## VSe2, sheet
HSE06 results
VBM depth below vacuum: 6.22 eV

## SeTeW, ultrathin sheet
r2SCAN results
VBM depth below vacuum: 4.99 eV

## GaS, ultrathin sheet, biaxial strain ε∥ = -1.2%
r2SCAN+D4 results
VBM depth below vacuum: 6.51 eV

## SnO, sheet
PBEsol results
VBM depth below vacuum: 5.54 eV

## MoS2Te2W, ultrathin sheet
PBEsol results
remark: doubtful
VBM depth below vacuum: 4.48 eV

## SnPtSe4, sheet, -1.2% uniaxial strain in its plane, at right angles to a shortest lattice vector
PBE0@PBE results
VBM depth below vacuum: 6.43 eV

## GeHfSiTe8V, ultrathin sheet
PBE results
remark: doubtful
VBM depth below vacuum: 4.58 eV

## Bi2Te2Se, sheet, +1.6% biaxial strain in its plane
PBEsol results
VBM depth below vacuum: 5.55 eV